With HSE06 on r²SCAN geometries, we obtain for an In atom (bonded to 4 O; to 5 O without the defect; 3.75 Å from the defect) at interstitial H (charge -1; as a hydroxyl; nearest metals Ga at 2.4 Å, Zn at 2.5 Å, Ga at 3.1 Å, Ga at 3.6 Å and Zn at 3.6 Å) in low-density amorphous structure of InGaZnO4 at 5.24 grams per cubic centimetre (remark: such values missed their lab check, which had only other elements; a learned potential made the glass; it may ionize in a larger cell; metals trap two of the electrons, and in HSE06 such forms are almost never as stable as charge +1; includes a lasting rearrangement of the glass) a C_Q(¹¹⁵In) of -283 MHz.
Calculations on an In atom (bonded to 6 O; 3.04 Å from the defect) at interstitial H (charge -1; as H on metal; nearest metals In at 1.8 Å, In at 2.6 Å, In at 2.7 Å, In at 3.0 Å and In at 3.1 Å) in amorphous In-Zn oxide (In:Zn = 5:1) with DFT (r2SCAN) (remark: such values missed their lab check, which had only other elements; a learned potential made the glass; usually not the lowest form at this charge) yield a C_Q(¹¹⁵In) of -185 MHz and an asymmetry parameter of the nuclear quadrupole interaction of 0.21.
With HSE06 on r²SCAN geometries, we obtain for an In atom (bonded to 6 O; 3.72 Å from the defect) at an O vacancy (charge 0; the missing O was bonded to 3 In; nearest metals In at 1.7 Å, In at 1.8 Å, In at 2.2 Å, In at 3.2 Å and Ga at 3.6 Å) in amorphous In-Ga-Zn oxide (In:Ga:Zn = 3:1:1) (remark: such values missed their lab check, which had only other elements; a learned potential made the glass) a C_Q(¹¹⁵In) of -292 MHz.
Calculations on an In atom (neighbours O at 2.03, 2.05, 2.15, 2.20 and 2.22 Å; nearest metal In at 3.12 Å; 2.31 Å from the defect) at an O vacancy (charge +2; the missing O was bonded to 4 In; nearest metals In at 1.9 Å, In at 2.3 Å, In at 2.6 Å, In at 2.8 Å and In at 3.0 Å) in amorphous In2O3 with HSE06 on r²SCAN geometries (remark: such values missed their lab check, which had only other elements; a learned potential made the glass) yield a C_Q(¹¹⁵In) of 247 MHz and an asymmetry parameter of the nuclear quadrupole interaction of 0.86.
Calculations on an In atom (bonded to 5 O; 3.61 Å from the defect) at an O vacancy (charge +2; the missing O was bonded to 2 Ga and 1 Zn; nearest metals Zn at 2.2 Å, Ga at 2.3 Å, Ga at 2.6 Å, Zn at 3.3 Å and Zn at 3.5 Å) in amorphous In-Ga-Zn-O (In:Ga:Zn = 1:2:1) with DFT (r2SCAN) (remark: such values missed their lab check, which had only other elements; a learned potential made the glass) yield a C_Q(¹¹⁵In) of 310 MHz and an asymmetry parameter of the nuclear quadrupole interaction of 0.69.
With LAK on r²SCAN geometries, we obtain for an In atom (bonded to 5 O and 1 H; to 5 O without the defect; 1.82 Å from the defect) at an O vacancy holding two H (charge 0; as two H on metals; the missing O was bonded to 4 In; nearest metals In at 2.1 Å, In at 2.2 Å, In at 2.2 Å, In at 2.3 Å and Zn at 3.5 Å) in amorphous indium zinc oxide with an atomic In:Zn ratio of 1:1 (remark: such values missed their lab check, which had only other elements; a learned potential made the glass) a C_Q(¹¹⁵In) of 225 MHz.
With LAK on r²SCAN geometries, we obtain for an In atom (bonded to 5 O at 2.00 to 2.51 Å) in amorphous In-Ga-Zn-O (In:Ga:Zn = 4:1:1) (defect-free, quenched sample 3) (remark: such values missed their lab check, which had only other elements; a learned potential made the glass) a C_Q(¹¹⁵In) of -378 MHz.
Calculations on an In atom (bonded to 5 O; to 6 O without the defect; 2.59 Å from the defect) at an O vacancy (charge +2; the missing O was bonded to 4 In; nearest metals In at 2.4 Å, In at 2.6 Å, In at 2.6 Å, In at 2.7 Å and Ga at 3.8 Å) in amorphous In-Ga-Zn-O (In:Ga:Zn = 3:2:1) with HSE06 on r²SCAN geometries (remark: such values missed their lab check, which had only other elements; a learned potential made the glass) yield a C_Q(¹¹⁵In) of -339 MHz.
With LAK on r²SCAN geometries, we obtain for an In atom (bonded to 5 O; 3.80 Å from the defect) at an O vacancy (charge +2; the missing O was bonded to 4 Zn; nearest metals Zn at 2.4 Å, Zn at 2.5 Å, Zn at 2.5 Å, Zn at 2.6 Å and Zn at 2.8 Å) in amorphous indium zinc oxide with an atomic In:Zn ratio of 1:3 (remark: such values missed their lab check, which had only other elements; a learned potential made the glass) a C_Q(¹¹⁵In) of 159 MHz.
With LAK on r²SCAN geometries, we obtain for an In atom (bonded to 5 O; to 6 O without the defect; 3.09 Å from the defect) at an O vacancy holding two H (charge 0; as two H on metals; the missing O was bonded to 2 In and 2 Ga; nearest metals Ga at 1.7 Å, Ga at 2.2 Å, In at 2.4 Å, In at 2.4 Å and Zn at 3.6 Å) in amorphous In-Ga-Zn-O (In:Ga:Zn = 4:2:3) (remark: such values missed their lab check, which had only other elements; a learned potential made the glass) a C_Q(¹¹⁵In) of -182 MHz.
Calculations on an In atom (bonded to 4 O; to 5 O without the defect; 2.40 Å from the defect) at an O vacancy (charge +2; the missing O was bonded to 3 In and 2 Zn; nearest metals Zn at 2.2 Å, In at 2.4 Å, In at 2.4 Å, Zn at 2.4 Å and In at 2.6 Å) in amorphous In-Zn oxide (In:Zn = 1:2) with LAK on r²SCAN geometries (remark: such values missed their lab check, which had only other elements; a learned potential made the glass; the sign means little, as η is near 1) yield a C_Q(¹¹⁵In) of 178 MHz.
Calculations on an In atom (bonded to 6 O; 3.43 Å from the defect) at an O vacancy holding two H (charge +2; as one H on metal and a hydroxyl; the missing O was bonded to 3 In; nearest metals In at 1.8 Å, In at 2.2 Å, In at 2.3 Å, In at 3.7 Å and In at 3.7 Å) in amorphous In-Ga oxide (In:Ga = 3:1) with DFT (r2SCAN) (remark: such values missed their lab check, which had only other elements; a learned potential made the glass) yield a C_Q(¹¹⁵In) of 175 MHz and an asymmetry parameter of the nuclear quadrupole interaction of 0.80.